{"formula": "tetragonal AgNi3La2Si4", "sg": "P-4m2", "case": "neutral Ag self-interstitial, 30-atom cell, from the pure elements", "xc": "PET-OMat-S (machine-learned potential)", "formation energy [eV]": 2.1}